Computed values

crystal; space group; theory; result
Mo1 Nb4 Ta2; P-1; DFT-r2SCAN; atomic volume 17.6 Å³/atom
Ag1 Cu1 Mg1 Zn1; F-43m; DFT-r2SCAN; "σ_abs/V for a small spherical nanoparticle in water at λ = 400–700 nm 21 μm²/μm³; σ_abs/V for a small spherical nanoparticle in water at λ = 700–1350 nm 0.71 μm²/μm³"
CuCoMnO4; P4122; r2SCAN+U shifted to the HSE06 gap; "computed onset energy in excess of the band gap Eg 0.30 eV; direct absorption onset at α = 10 μm⁻¹ 1.39 eV; direct-transition absorption coefficient α(589 nm) 57 per μm; limiting efficiency of a 0.5-micrometre-thick solar cell based on the direct absorption spectrum 23.8 %"
Mg1 Mn4 O22 Si8; P1; r2SCAN+U; "⟨q_Bader⟩(Mg) 1.76 e; ⟨q_Bader⟩(Mn) 1.73 e; ⟨q_Bader⟩(Si) 3.33 e; ⟨q_Bader⟩(O) -1.61 e"